Calculated properties

Formula, System, Theory, Remark, O 1s XPS chemical shift referenced to the O atom bonded to Mo in the free MoO2Cl2 molecule [eV], Initial-state contribution to the oxygen 1s chemical shift from oxygen bonded to molybdenum in MoO2Cl2 vapour [eV], Final-state term of ΔBE(O 1s) vs. gas-phase MoO2Cl2 (reference O bonded to Mo) [eV]
hydroxylated m-HfO2(001) at a bridging OH coverage of 7.6 nm⁻², "O atom (in MoO2; bonded to Mo, and to Hf of the surface) of the adsorbed product of the step O-H* + O-MoO2Cl* → (O)2MoO2* + HCl (earlier: MoO2Cl2 binds at O-H and loses Cl as HCl), surface concentration Γ = 0.95 nm⁻²", r2SCAN ΔSCF on r2SCAN+rVV10 geometries, not checked against measurements; the product may have lower forms, -2.78, -1.41, -1.37